First-principles data

crystal & space group & case & theory & surface energy [J/m2] \\
\hline
DyNiP & P6$_{3}$/mmc, hexagonal & (0001) surface plane, outermost layer half a layer of Dy, subsurface P & r2SCAN & 2.0 \\
Rb$_{4}$P$_{2}$S$_{6}$·6H$_{2}$O & P2$_{1}$/c, monoclinic & (010) surface plane, outermost layer RbO, subsurface SH$_{2}$ & r2SCAN & 0.2 \\
Sc$_{2}$Fe$_{3}$Si & P6$_{3}$/mmc, hexagonal & (10$\bar{1}$2) surface plane, outermost layer Sc, subsurface 2 Fe, Sc and Fe & r2SCAN & 2.0 \\
LaVO$_{4}$ & P2$_{1}$/c, monoclinic & (011) surface plane, outermost layer O, subsurface O and LaV & r2SCAN & 0.5 \\
Y$_{6}$AsP$_{2}$Te$_{3}$ & C2/m, monoclinic & (131) surface plane, outermost layer 3 Y, subsurface AsP$_{2}$Te$_{3}$ & r2SCAN+rVV10 & 0.8 \\
beta-MgMoO$_{4}$ & - & (010) surface plane, outermost layer 2 O (out of 6 O), subsurface Mg, half a layer of Mo, 4 O (out of 6 O) and Mg$_{2}$Mo$_{2}$O$_{4}$ & r2SCAN & 0.5 \\
Na$_{2}$NbO$_{2}$(AsO$_{4}$) & C2/c, monoclinic & (001) surface plane, outermost layer half a layer of O, subsurface O, NaOAs, Nb, 2 O, O, 2 Na, O, 2 O, Nb, NaOAs, O, 2 O and O & r2SCAN & 0.8 \\
BaSr$_{2}$ZnO$_{4}$ & Cmcm, orthorhombic & (100) surface plane, outermost layer BaSr$_{2}$ZnO$_{4}$, subsurface BaSr$_{2}$ZnO$_{4}$ & r2SCAN & 1.1 \\